* NbW₄ (C2/m, #12): PBEsol+DMFT maximum long-time d-shell magnetic moment in the paramagnetic phase 0.041 μ_B, maximum instantaneous local moment of a d shell 1.698 μ_B, quasiparticle mass enhancement 1.016
* TiMo₃Se₂Te₆ (P3m1, #156), neutral Se vacancy defect (Vac_Se) (next to 3 Ti), 36-atom supercell: HSE06 (remark: doubtful: a reported test of magnetic order or of stability may not show what is said of it) DOS within ~0.4 eV of EF 0.104 states/eV per atom
* Sr6ZnBi2 (P31m), neutral Sr vacancy (11-fold site), 27-atom cell, from the pure elements: r2SCAN defect formation enthalpy ΔHf 0.5 eV
* Cd₂GeSe₄ (I4̄2m, #121), (101) surface plane, d_slab = 5.2 Å: HISS electron affinity (EA) 3.5 eV
* G-phase MnAl₁₂, Sn replacing Al (Sn_Al), site fraction 1/24: r2SCAN cell length a 7.474 Å, average distance from the impurity site to the 11 nearest atoms 2.861 Å, ΔV_atom/V_atom 2.230 %
* La₂YScO₆ (Pm, #6), Ba replacing La (Ba_La) (site 2 of 2), site fraction 1/8: MS1 total spin magnetic moment of the cell 1 μ_B, highest spin moment of any atom 0.161 μ_B
* RbLiSnCl6 (P312): HSE06 cell length a 6.580 Å, unit-cell edge length c 7.355 Å, mass per unit volume 2.552 g/cc, average nearest-neighbor distance 2.560 Å, average bond length from Cl to its 2 closest atoms 2.516 Å
* Fe₄Ni, (101̄1)-oriented slab, slab thickness ca. 8 Å, Miller indices {733} referred to the underlying cubic lattice: GAM DOS within ~0.2 eV of EF 1.005 states/eV per atom, degree of spin polarisation around EF -70.79 %, highest spin moment of any atom 2.988 μ_B